Calculated properties

We ran DFT (r2SCAN) on magnesium boronitride in P4/mmm, tetragonal (+3% biaxial strain in the (001) plane) (remark: without LO-TO splitting) and found that its maximum zone-center phonon frequency (no LO-TO splitting) is 1757 cm^-1. When InMoHf2 in Cmmm, orthorhombic is calculated with LDA (VWN), the electronic DOS in a window of about ±0.4 eV centered on the Fermi energy is 0.593 states/eV per atom. When AgMgAsO4 in Cmcm, orthorhombic is calculated with DFT (r2SCAN) (remark: without LO-TO splitting), the maximum zone-center phonon frequency (no LO-TO splitting) is 888 cm^-1. We ran DFT (r2SCAN) on In2Au in P4/nmm, tetragonal and found that its lattice parameter along the a axis is 3.537 angstrom, its c-axis lattice parameter is 11.06 angstrom, its ρ is 10.24 g cm⁻³ and its mean NN distance is 3.039 angstrom. In the lab, In2Au (Fm-3m) shows a density of 10.3 g/cm³. When CsCl2 in C2/m, monoclinic is calculated with DFT (r2SCAN), the softest optical mode frequency at q = 0 (negative if unstable) is 20.70 cm^-1. We ran WC on AlHf2O in P63/mmc, hexagonal (on the lattice of Ti2AlO) and found that its electronic DOS in a window of about ±0.2 eV centered on the Fermi energy is 0.428 states/eV per atom. We ran PET-OMAD-S (machine-learned potential) on NiRh in P4/mmm, tetragonal (remark: without LO-TO splitting) and found that its maximum zone-center phonon frequency (no LO-TO splitting) is 267 cm^-1. When discandium trisulfide in Fddd, orthorhombic is calculated with DFT (r2SCAN) (remark: without LO-TO splitting), the maximum zone-center phonon frequency (no LO-TO splitting) is 376 cm^-1. When Al2ScCNO in R-3m, rhombohedral (+3% uniaxial strain along [11-20]) is calculated with DFT (r2SCAN), the softest optical mode frequency at q = 0 (negative if unstable) is 116.5 cm^-1. We ran hybrid DFT (HSE06) on CsCl-type InLa in Pm-3m and found that its V/N is 30.9 Å³/atom. We ran SevenNet-l3i5 (machine-learned potential) on Sr2TaNbO7 in Cm (-4.5% biaxial strain in the (001) plane) and found that its V/N is 17.8 Å³/atom. We ran DFT (LDA) on B3AlN3As in Pm, monoclinic and found that its V/N is 9.8 Å³/atom. When GaIn4As3Bi2 in R3m, rhombohedral is calculated with PET-MAD-S 1.6 (machine-learned potential), the formation energy per atom is -0.23 eV/atom. When Zn2Cd3SeTe4 in R3m, rhombohedral is calculated with Stillinger-Weber (force field), the shear modulus (VRH average) is 21.81 GPa, the Young's modulus (Voigt–Reuss–Hill average) is 56.96 GPa, the elastic constant C11 is 83.83 GPa, the elastic constant C12 is 35.42 GPa, the elastic constant C13 is 30.85 GPa and the elastic constant C33 is 78.85 GPa. When GaNb5 in P2/m, monoclinic is calculated with DFT (r2SCAN), the lattice parameter along the a axis is 4.455 angstrom, the unit-cell parameter b is 3.442 angstrom, the c-axis lattice parameter is 7.189 angstrom, the ρ is 8.461 g cm⁻³, the mean NN distance is 2.801 angstrom and the average distance from Ga to its 14 nearest neighbors is 3.008 angstrom. We ran DFT (r2SCAN) on Zn2CuMg in Cmmm, orthorhombic and found that its V/N is 14.5 Å³/atom. We ran AM05 on Si5C3Ge2 in I-4m2, tetragonal (+1.6% biaxial strain in the (001) plane, other dimensions held) and found that its electronic DOS in a window of about ±0.2 eV centered on the Fermi energy is 0.150 states/eV per atom. We ran hybrid DFT (HSE06) on Zn2InNi2Ca in P-3m1, trigonal and found that its elastic constant C33 is 67.06 GPa, its elastic constant C44 is 31.93 GPa, its ν (Hill average) is 0.301, its isotropic aggregate VP is 4.085 km/s, its aggregate shear-wave velocity VS is 2.179 km/s and its θD from elastic constants is 277.5 K. When Ta3Ru in P4/mmm is calculated with hybrid DFT (HSE06), the electronic DOS in a window of about ±0.4 eV centered on the Fermi energy is 0.363 states/eV per atom. When MnVF6 in R-3 is calculated with DFT-PBEsol, the formation energy per atom is -2.65 eV/atom. When NiZnSb2 in P-3m1, trigonal (on the lattice of AuNiSb2) is calculated with DFT (r2SCAN), the in-plane ρλ product is 14.74 10⁻¹⁶ Ω m² and the ρ0λ along c is 14.35 10⁻¹⁶ Ω m². We ran DFT (LDA) on InCu in P63/mmc (at 5 GPa) (remark: without LO-TO splitting) and found that its maximum zone-center phonon frequency (no LO-TO splitting) is 281 cm^-1. When Bi3GaMn2 in P-4m2, tetragonal is calculated with AM05, the magnetic moment is 1.16 μ_B/atom. We ran hybrid DFT (HSE06) on AgSb in I41/amd, tetragonal and found that its electronic DOS in a window of about ±0.2 eV centered on the Fermi energy is 0.368 states/eV per atom.